First-principles data

GeSi3O8 (Cmmm), (100) facet, 9.1 Å film by rigid-ion Morse (force field) → E_surf 2.0 J/m2
HgZn2SeTe2 (P3m1), (11-20) surface, 8.6 Å film by PET-MAD-S 1.6 (machine-learned potential) → E_surf 0.2 J/m2